Q: What does r²SCAN give for hexagonal PdLaAs (P63/mmc, #194)?
A: The DOS(EF) is 0.12 per eV per atom.

Q: What does r²SCAN give for orthorhombic Cu3Ba2Si5 (Ibam, #72)?
A: The DOS(EF) is 0.20 per eV per atom.

Task: estimate the r²SCAN result for monoclinic Al3ZnSr3 (C2/m, #12).
Answer: DOS(EF) 0.50 per eV per atom

Q: What does r²SCAN give for monoclinic ZnAu4Y2 (C2/m, #12)?
A: The DOS(EF) is 0.41 per eV per atom.